Computed values

CrB-type manganese monoboride, beryllium at the manganese position, 1 in 12 / DFT (r2SCAN) / lattice constant a: 2.977 Å / lattice constant b: 7.580 Å / lattice constant c: 2.933 Å / mean distance from the doped site to its 7 nearest neighbours: 2.195 Å / change in volume per atom: -0.823 %
Ti7C2N5 (space group R-3m) / PET-OMat-S (machine-learned potential) / formation energy: -1.54 eV per atom
Hf3B2Bi (space group P6_3/mmc), neutral missing bismuth atom, 36-atom cell / DFT (r2SCAN) / density of states within about 0.4 eV of the Fermi level: 0.354 states/eV per atom
Pd-Zn-In compound PdZnIn4 (space group P4/mmm), aluminum at the indium position, 1 in 16 / DFT (PBEsol) / substitution energy: 0.04 eV
Mg-In compound Mg7In2 (space group P-31m), (11-20) facet, 8.3 Å film / MS0 (remark: doubtful: it includes the strain energy of another functional's geometry) / surface energy: 0.66 J/m²
Mg4La2PtCu (space group Amm2), Mn substituting for Cu, 1 in 4 / TM / density of states within about 0.4 eV of the Fermi level: 0.625 states/eV per atom
BaVO3Cl (space group Pnma), I substituting for Cl, 1 in 8 / hybrid DFT (HSE06) / substitution energy: 1.69 eV
Ba3Au2Ge4 (space group C2/m), neutral He interstitial, 27-atom cell / r2SCAN+SOC / density of states within about 0.4 eV of the Fermi level: 0.438 states/eV per atom
RuPdSi4 (space group R-3m) / DFT (r2SCAN) / density of states within about 0.4 eV of the Fermi level: 0.353 states/eV per atom
Ca-Rh-Pt compound Ca2RhPt3 (space group R-3m), neutral missing calcium atom, 24-atom cell / MGGAC / density of states within about 0.4 eV of the Fermi level: 0.457 states/eV per atom
Sc-Mo-Cr compound Sc2MoCr (space group P4mm), neutral missing molybdenum atom, 32-atom cell / BEEF-vdW / density of states within about 0.4 eV of the Fermi level: 1.164 states/eV per atom
Ti-W compound Ti3W (space group Cmcm), (001) facet, 6.6 Å film / r2SCAN+SOC / theoretical band gap: 0.00 eV
tantalum vanadium germanide Ta3V7Ge6 (space group P-62m), neutral tantalum on the vanadium site (5-fold site), 32-atom cell / DFT (r2SCAN) / mean outward shift of the defect site's first shell of neighbours: 0.057 Å / largest shift of a host atom: 0.094 Å
CoGaB2O6 (space group R-3), Sn substituting for Ga, 1 in 4 / DFT (PBEsol) (remark: doubtful: the cells may be in different spin or electronic states, so their differences needn't come from the stated change) / substitution energy: 2.93 eV
AgTl3Te2 (space group P21/c), neutral Tl-on-Ag antisite, 24-atom cell / AM05 / theoretical widest gap near the Fermi level: 0.377 eV / theoretical gap between filled and empty levels: 0.377 eV
calcium rhodium nickel boride Ca2Rh4NiB4 (space group Fmmm), gold at the rhodium position (site 1 of 2), 1 in 12 / DFT-LDA / density of states within about 0.4 eV of the Fermi level: 0.224 states/eV per atom
Pu2Pd2In (space group P4/mbm), (101) surface, 3.5 Å film / LDA+SOC (remark: not the ground state) / work function: 3.29 eV
hafnium oxide Hf2O (space group Pnnm), selenium at the oxygen position, 1 in 8 / DFT (PBEsol) / substitution energy: 4.95 eV
rubidium lithium oxide RbLiO (space group Pnma), (100) facet, 9.7 Å film / DFT (r2SCAN) / electron affinity: 1.01 eV
silver mercury aluminum telluride AgHg2AlTe4 (space group I-42m), lead at the silver position, 1 in 4 / DFT (r2SCAN) / lattice constant a: 6.622 Å / lattice constant c: 12.48 Å / mean distance from the doped site to its 4 nearest neighbours: 3.114 Å / change in volume per atom: 3.434 %
Au5Cu2 (space group C2/c) / DFT (PBEsol) / formation energy: -0.01 eV per atom
Au-Cu-Zn compound AuCuZn2 (space group Pmmn), (100) facet, 11.0 Å film / MVS / work function: 4.74 eV
Mn2Ga5 (space group P4/mbm), Cu substituting for Mn, 1 in 12 / DFT (PBEsol) / substitution energy: 0.72 eV
(11-20) Hf4GePN2 surface (space group P-6m2), 4.9 Å film / PET-MAD-S 1.6 (machine-learned potential) / surface energy: 2.03 J/m²
Ba-Mg-Ag compound BaMg6Ag4 (space group P-6m2) / HSE12 / density of states within about 0.4 eV of the Fermi level: 0.462 states/eV per atom
silver tin titanium sulfide Ag2SnTiS4 (space group Pmn2_1), (010) facet, 13.1 Å film / DFT (r2SCAN) / theoretical band gap: 1.35 eV
RbK3Ge2I8 (space group Amm2) / PET-MAD-S 1.6+D3(BJ) (machine-learned potential) (remark: doubtful: the cell and its end members may not have kept one structure) / energy of mixing from Rb2GeI4 and K2GeI4 in the I4/mmm structure: 0.734 meV/atom
Pb3CdSSe3 (space group Cm), (010) surface, 8.4 Å film / hybrid DFT (HSE06) / mean distance to the nearest neighbour: 2.715 Å / distance between the film's outermost nuclei: 7.241 Å / shortest distance between two atoms: 2.531 Å
Ta-Au compound TaAu5 (space group C2/m), (100) facet, 17.9 Å film / DFT (r2SCAN) / density of states within about 0.2 eV of the Fermi level: 0.423 states/eV per atom
scandium chromium fluoride Sc2CrF8 (space group C2/m) / DFT (PBEsol) / magnetic moment: 0.36 μB per atom
Fe-Co compound Fe6Co, (11-20)-oriented film, about 10 Å thick ({321} on the underlying cubic axes), with Al for the outermost Fe / DFT (r2SCAN) / density of states within about 0.2 eV of the Fermi level: 0.537 states/eV per atom / spin polarisation near the Fermi level: -36.77 % / largest spin moment on one atom: 2.883 μB
titanium vanadium germanide TiVGe (space group P4/nmm), (001) facet, 21.0 Å film / DFT (r2SCAN) / density of states within about 0.2 eV of the Fermi level: 0.637 states/eV per atom / spin polarisation near the Fermi level: 21.36 % / largest spin moment on one atom: 0.896 μB